amorphous SiO2 slab bearing 4.1 OH per square nanometer of surface, band of the bend of OH bonded to Si (mixed with the Si-O stretch of OH bonded to Si; the higher in wavenumber of 2 such; 2 modes per cell) at the reacting site before the step O-H* + O-MoCl4* → (O)2MoCl3* + HCl (earlier: MoCl5 binds at O-H and loses Cl as HCl), 1.5 nm² cell
functional: r2SCAN+rVV10
remark: one small patch, and a learned potential made the glass
weight of the assigned motion in the band: 60 %